bare Ta(110), surface Ta atom (bonded to 10 Ta, and to Si of the adsorbate; level with the adsorbate-free surface's top heavy atom) beside the adsorbed product of the step SiH2Cl2 → SiH2Cl* + Cl*, coverage 0.81 per nm² by r2SCAN+rVV10 (remark: the product may have lower forms) → minimum Ta–Ta bond length 2.79 Å, max. Ta-Ta bond distance 3.37 Å, length of the Ta-Si bond to the adsorbed species 2.67 Å